Nb$_7$V$_8$AsO$_{32}$ (P1)
functional: hybrid DFT (HSE06)
calculated electronic band gap: 2.01 eV

Mn$_2$GeS$_4$ (I-4)
functional: hybrid DFT (HSE06)
calculated minimum direct band gap: 2.90 eV
calculated band gap with SOC: 2.78 eV